ScPd$_{2}$Zn$_{9}$ in R$\bar{3}$m | DFT-r2SCAN | average QTAIM charge of Sc: 1.55 e | average QTAIM charge of Pd: -0.44 e | average QTAIM charge of Zn: -0.07 e
Pd$_{7}$GeAs$_{2}$ in I4/mmm | DFT-r2SCAN | average QTAIM charge of Pd: -0.10 e | average QTAIM charge of Ge: 0.44 e | average QTAIM charge of As: 0.13 e
Y4BCl6 in Pbam | r2SCAN+rVV10 | average QTAIM charge of Y: 1.83 e | average QTAIM charge of B: -2.56 e | average QTAIM charge of Cl: -0.80 e
MoMnIr$_{2}$ in P4/mmm | DFT-r2SCAN | average QTAIM charge of Mo: 0.93 e | average QTAIM charge of Mn: 0.73 e | average QTAIM charge of Ir: -0.83 e
TiPt$_{5}$As in P4/mmm | DFT-r2SCAN | average QTAIM charge of Ti: 1.72 e | average QTAIM charge of Pt: -0.41 e | average QTAIM charge of As: 0.34 e
La$_{2}$Ir$_{3}$CuSb$_{4}$ in P$\bar{4}$m2 | DFT-r2SCAN | average QTAIM charge of La: 1.61 e | average QTAIM charge of Ir: -1.27 e | average QTAIM charge of Cu: -0.08 e | average QTAIM charge of Sb: 0.16 e
Fe3Ni3Pd2 in Pmmm | DFT-r2SCAN | average QTAIM charge of Fe: 0.51 e | average QTAIM charge of Ni: -0.08 e | average QTAIM charge of Pd: -0.66 e
Ba$_{2}$In$_{6}$Ga$_{3}$ in P$\bar{6}$2m | DFT-r2SCAN | average QTAIM charge of Ba: 1.21 e | average QTAIM charge of In: -0.17 e | average QTAIM charge of Ga: -0.46 e
Y$_{3}$In$_{4}$ in Immm | DFT-r2SCAN | average QTAIM charge of Y: 1.39 e | average QTAIM charge of In: -1.04 e
Co$_{2}$Ni$_{4}$Rh$_{3}$ in P$\bar{1}$ | DFT-r2SCAN | average QTAIM charge of Co: 0.31 e | average QTAIM charge of Ni: 0.09 e | average QTAIM charge of Rh: -0.32 e
SrI$_{2}$ in Pbca | r2SCAN+rVV10 | average QTAIM charge of Sr: 1.56 e | average QTAIM charge of I: -0.78 e
Na4PaU3N8 in R-3m | DFT-r2SCAN | average QTAIM charge of Na: 0.84 e | average QTAIM charge of Pa: 2.50 e | average QTAIM charge of U: 2.35 e | average QTAIM charge of N: -1.61 e
Mg$_{2}$Rh$_{3}$Sb in P$\bar{3}$m1 | DFT-r2SCAN | average QTAIM charge of Mg: 1.60 e | average QTAIM charge of Rh: -1.18 e | average QTAIM charge of Sb: 0.34 e
CsTiCl$_{3}$ in C2/m | r2SCAN+U+rVV10 | average QTAIM charge of Cs: 0.88 e | average QTAIM charge of Ti: 1.51 e | average QTAIM charge of Cl: -0.80 e
YSc$_{2}$IrO$_{8}$ in Cmmm | DFT-r2SCAN | average QTAIM charge of Y: 2.27 e | average QTAIM charge of Sc: 2.11 e | average QTAIM charge of Ir: 2.47 e | average QTAIM charge of O: -1.12 e
Co$_{3}$GaGe$_{2}$ in P6/mmm | DFT-r2SCAN | average QTAIM charge of Co: -0.17 e | average QTAIM charge of Ga: 0.33 e | average QTAIM charge of Ge: 0.09 e
SrRh$_{2}$GaGe in P4/nmm | DFT-r2SCAN | average QTAIM charge of Sr: 1.39 e | average QTAIM charge of Rh: -0.84 e | average QTAIM charge of Ga: 0.29 e | average QTAIM charge of Ge: 0.01 e
Pb$_{2}$O(SO$_{4}$) in C2/m | DFT-r2SCAN | average QTAIM charge of Pb: 1.46 e | average QTAIM charge of S: 4.05 e | average QTAIM charge of O: -1.39 e
RbLiThS3 in Cmcm | r2SCAN+rVV10 | average QTAIM charge of Rb: 0.83 e | average QTAIM charge of Li: 0.87 e | average QTAIM charge of Th: 2.36 e | average QTAIM charge of S: -1.35 e
Rb6HgO2 in P-31m | r2SCAN+rVV10 | average QTAIM charge of Rb: 0.66 e | average QTAIM charge of Hg: -0.98 e | average QTAIM charge of O: -1.48 e
VO(AsO4) in Cc | DFT-r2SCAN | average QTAIM charge of V: 2.36 e | average QTAIM charge of As: 2.90 e | average QTAIM charge of O: -1.05 e
TlCdScF6 in Imma | DFT-r2SCAN | average QTAIM charge of Tl: 0.91 e | average QTAIM charge of Cd: 1.52 e | average QTAIM charge of Sc: 2.25 e | average QTAIM charge of F: -0.78 e
CaLaCuTe$_{3}$ in Cmcm | r2SCAN+rVV10 | average QTAIM charge of Ca: 1.50 e | average QTAIM charge of La: 1.70 e | average QTAIM charge of Cu: 0.12 e | average QTAIM charge of Te: -1.11 e
CsCl-type LaZn in Pm$\bar{3}$m | DFT-r2SCAN | average QTAIM charge of La: 1.11 e | average QTAIM charge of Zn: -1.11 e